DFT results

compound  system  method  remark  result
amorphous In-Ga-Zn oxide (In:Ga:Zn = 1:2:1)  O atom (bonded to 2 In, 1 Ga and 1 Zn; 3.10 Å from the defect) at an O vacancy holding two H (charge 0; as two H on metals; the missing O was bonded to 3 In; nearest metals In at 2.1 Å, In at 2.1 Å, In at 2.1 Å, Ga at 3.2 Å and Zn at 3.7 Å)  r²SCAN  such values missed their lab check; a learned potential made the glass  quadrupole coupling C_Q of ¹⁷O 1.98 MHz; field-gradient asymmetry η 0.37
4H-SiC(000-1), otherwise H-terminated  reaction SiCl2(g) + CH3* → CH2(SiHCl2)* (insertion in a surface bond) at a surface C atom, H* on an C next to the site, 0.98 nm² cell  ωB97M-V//r2SCAN+rVV10  not checked against measurements  adsorption energy before reaction (negative if bound) -0.31 eV; reaction energy (from the separated reactants to the product) -1.49 eV
amorphous Al2O3 with 7.2 OH per nm²  I atom (bonded to Ti; accepting an H bond from O; one of 3 alike) of intact adsorbed TiI4, coverage 0.90 per nm²  r2SCAN ΔSCF on r2SCAN+rVV10 geometries  not checked against measurements; one small patch, and a learned potential made the glass; the surface is metastable, as it has a lower form; partly dissociated, with a bond stretched by over 18%; a bond of the surface opens  core-level I 3d5/2 binding-energy shift (relative to I bonded to Ti in gaseous titanium tetraiodide) -2.27 eV; initial-state part of the I 3d5/2 shift (relative to I bonded to Ti in gaseous titanium tetraiodide) -1.43 eV; final-state (screening) part of the I 3d5/2 shift (relative to I bonded to Ti in gaseous titanium tetraiodide) -0.84 eV
GaN (space group P6_3mc) doped with 9.2×10²⁰ cm⁻³ of Zn replacing 2.08% of the Ga atoms  periodically repeated neutral dopants, lattice constants fixed at the undoped r2SCAN values, no SOC  LAK on r2SCAN geometries  not checked against measurements  Fermi level below the valence band edge (undoped host with as many holes in rigid bands) 0.133 eV; density of states at the Fermi level (undoped host with as many holes in rigid bands) 1.1e+22 per eV per cm³